DFT results

| crystal | symmetry | case | theory | remark | result |
|---|---|---|---|---|---|
| monoclinic ordered Hf0.5Zr0.5O2 | Pc, No. 7 | nearest-neighbor Sr_Hf–Ta_Hf pair, an ordered alloy | r2SCAN | the host may rearrange around Sr_Hf–Ta_Hf(+2); the host may rearrange around Sr_Hf(+1) | complex binding energy ((Sr_Hf-Ta_Hf)^{2+} formed from Sr_Hf^{1+} + Ta_Hf^{1+}, isolated defects minus complex) 0.13 eV |
| β-gallia | C2/m, No. 12 | nearest-neighbor N_O–Li_i pair | HSE06 | - | complex binding energy ((N_O-Li_i)^{2+} formed from N_O^{1+} + Li_i^{1+}, isolated defects minus complex) -0.18 eV; complex binding energy ((N_O-Li_i)^{1+} formed from N_O^{0} + Li_i^{1+}, isolated defects minus complex) 0.02 eV; complex binding energy ((N_O-Li_i)^{0} formed from N_O^{1-} + Li_i^{1+}, isolated defects minus complex) 0.56 eV |
| α-aluminium oxide | - | nearest-neighbor La_Al–O_i pair | PBE0 | - | complex binding energy ((La_Al-O_i)^{2+} formed from La_Al^{1+} + O_i^{1+}, isolated defects minus complex) 0.57 eV; complex binding energy ((La_Al-O_i)^{1+} formed from La_Al^{0} + O_i^{1+}, isolated defects minus complex) 0.91 eV; complex binding energy ((La_Al-O_i)^{0} formed from La_Al^{0} + O_i^{0}, isolated defects minus complex) 0.73 eV; complex binding energy ((La_Al-O_i)^{2-} formed from La_Al^{0} + O_i^{2-}, isolated defects minus complex) 0.69 eV |
| wurtzite gallium mononitride | P6_3mc, No. 186 | nearest-neighbor Be_Ga–v_N pair | HSE06 | - | complex binding energy ((Be_Ga-v_N)^{2+} formed from Be_Ga^{1-} + v_N^{3+}, isolated defects minus complex) 2.39 eV; complex binding energy ((Be_Ga-v_N)^{0} formed from Be_Ga^{1-} + v_N^{1+}, isolated defects minus complex) 1.25 eV |